Computed values

Compound	Symmetry	Case	Functional	Result
Mg3Cd2S2Te3	No. 8	-	r²SCAN	volume 29.6 A^3/atom
ScAg5	C2/m	+1% biaxial strain in the (010) plane	PET-MAD-S 1.6 (machine-learned potential)	volume 18.0 A^3/atom
Nb4ZnC2As	No. 187	-	PET-OMAD-S (machine-learned potential)	enthalpy of formation -0.56 eV atom⁻¹
Mg2V2O7	No. 2	-1% strain applied along the [010] axis	HSE	calculated E_g 4.54 eV